GaInO₄Zn [P2/m], pair made of H in an interstitial position and substitutional N on the O site, with its cations ordered, on the O site with 2 Ga + 2 Zn neighbours at a mean 2.03 Å, net spin 1 μB at charge +3 and 0 μB at charge +2, in a metastable form at charge +2 / HSE06 + one-dimensional multiphonon theory (remark: one charge is never the lowest (negative U); the pair isn't bound at some charges; the repulsion is overstated; such values missed their lab check badly, and real capture can be far faster) / direct non-radiative multiphonon capture cross-section for holes at 300 K, defect initially in charge state +2 5.8e-22 cm² / direct non-radiative multiphonon capture cross-section for holes at 150 K, defect initially in charge state +2 7e-24 cm² / direct non-radiative multiphonon capture cross-section for holes at 450 K, defect initially in charge state +2 4.6e-21 cm² / direct multiphonon hole capture coefficient at 300 K for the defect in charge state +2 4.7e-15 cm³/s / thermal activation energy of σp near 300 K, hole capture by the defect in charge state +2 0.14 eV
W(100) without adsorbates, one impact of a neutral 25 eV He atom, incident along the normal, on a line that passes 1.16 Å from W at the top and 1.63 Å from W at the top, slab at 0 K, depths below the host's highest atom, negative above it / r2SCAN molecular dynamics (remark: one trajectory, not a mean) / depth of the incident particle at 12.8 fs 0.48 Å / depth of the incident particle at 15.3 fs 1.11 Å / depth of the incident particle at 36 fs 4.32 Å / depth of the incident particle at 60.4 fs 4.23 Å / depth of the incident particle at 124.9 fs 4.42 Å / depth of the incident particle at 247.8 fs 3.25 Å
BP (F-43m) with Sn on 1.56% of the B sites (6.7×10²⁰ cm⁻³), periodic array of neutral dopants, at the undoped r2SCAN lattice, no spin-orbit coupling / LAK on r2SCAN geometries (remark: the same calculation in HSE06 missed its lab check) / Fermi level relative to the valence band maximum 1.849 eV / electron optical effective mass 0.379 m_e / ħω_p 1.56 eV
TiSi [Pnma], Re migration by the vacancy mechanism, on Ti's site, paired with a vacancy of Ti, axes b < c < a / RPBE on r2SCAN geometries (remark: not checked against measurements; activation energies built on it missed their lab check) / migration energy along [010] 3.26 eV / Em (3D), upper bound 3.48 eV / E_saddle,max (solute hops) − E_min (solute–vacancy pair) 3.26 eV
Cl-decorated Ge dangling-bond defect (two Ge-Ge back bonds, one Ge-O back bond) close to the Ge(001)-Al₂O₃ interface, 0.2 Å into the Ge from interface 2, the lower (001) face of Ge against Al2O3 / HISS (remark: one site in one model; the site was built around H, so may be tight; a lower structure may be missing; not checked against measurements) / binding energy Eb referenced to an isolated Cl atom, positive for a bound state, with the defect charge unchanged at 0 1.98 eV / binding energy Eb referenced to an isolated Cl atom, positive for a bound state, with the defect charge unchanged at -1 1.20 eV / binding energy relative to an isolated Cl atom with the Fermi level at the Ge valence band maximum (positive = bound) 1.48 eV / binding energy referenced to a single Cl atom in vacuum (Fermi level midway between the Ge VBM and CBM, positive for exothermic binding) 1.95 eV / energy gained on binding a free chlorine atom when the Fermi level lies at the conduction band minimum of germanium 1.49 eV
clean MgO(100) surface, one impact of a neutral 25 eV Ar atom, incident along the normal, aimed at a point 0.1 Å from the highest Mg atom, on a line that passes 0.10 Å from Mg at the top and 0.09 Å from O 2.1 Å below the top, slab at 0 K / r2SCAN molecular dynamics (remark: the total energy wasn't well conserved; one trajectory, not a mean) / residual kinetic energy of the retained atoms when the run ends at 217 fs 7.29 eV / ΔE_pot(t_end = 217 fs) 7.58 eV / cumulative energy removed by heat-bath damping at the end of the run (t = 217 fs) 7.01 eV
monoclinic O₂Zr [P2₁/c], pair made of substitutional La on the Zr site and substitutional Ge on the Zr site, charge -1, atom: O with 1 Ge at 1.83 Å, 1 Zr at 2.14 Å and 1 La at 2.34 Å, 1.8 Å from the defect / DFT-r2SCAN / ground-state partial charge on oxygen from Bader analysis -1.32 e / Δq_Bader(O) relative to the pristine bulk -0.02 e
Al₂Pt [Fm3̄m], Br in an interstitial position, most stable site, Br takes a site of Pt and pushes that atom out, Br next to 8 Al and 1 Pt, host Pt displaced off the lattice sites / DFT-r2SCAN / smallest ħω of the three localized Br modes in a rigid host lattice 11 meV / intermediate ħω of the three localized Br modes in a rigid host lattice 11 meV / highest vibrational mode energy ħω of Br (host atoms fixed) 16 meV
TiC [Fm-3m], Cd migration by the vacancy mechanism, on C's site, paired with a vacancy of C, rich limits set by the pure elements or spontaneous vacancies, ignoring other compounds / DFT-r2SCAN (remark: this method missed its lab check; diffusion in real samples may be far faster) / diffusion activation energy at the equilibrium vacancy concentration under Ti-rich conditions 3.07 eV / diffusion activation energy at the equilibrium vacancy concentration under C-rich conditions 3.87 eV
monoclinic HfO2 [P21/c], C on O's site next to Mg on Hf's site, charge -1, spin 1/2, on the O site with 3 Hf at a mean 2.08 Å, about C1 symmetry, nucleus: Hf with 7 O at 2.03 to 2.23 Å, 3.08 Å from the atom with the most spin / DD-PBE0 on HSE06 geometries (remark: this charge is never the stable one) / Voronoi atomic spin population ρ 0.014 electrons
tin segregated at the Ru(0001)∥Si-terminated 3C-SiC(111) coincidence interface, one solute atom per 0.76 nm², matched at 4:3 surface cells, rotated by 30°, SiC strained by 1.4% and 1.4% / DFT-r2SCAN (remark: this method missed its lab check; an idealized interface, with no sites tried inside the SiC; includes a transfer of charge that parted faces wouldn't have) / Rice-Wang ΔW_sep per solute, solute retained on the cleaved SiC surface (< 0 embrittling) -1.32 eV / ΔW_sep/A, solute on the SiC fracture surface -0.28 J m⁻²
wurtzite OZn, substitutional Au on the Zn site, in its lowest form at each charge / DFT-HSE06 (remark: not checked against measurements) / lowest principal elastic dipole moment at charge -1 and EF = Ev (positive sign: defect expands the lattice) 7.7 eV / middle eigenvalue of the elastic dipole tensor, charge state -1, EF at the valence band maximum (positive for lattice expansion) 8.2 eV / maximum eigenvalue of the elastic dipole tensor Pij for q = -1 and EF = E_VBM (positive = expansive) 9.3 eV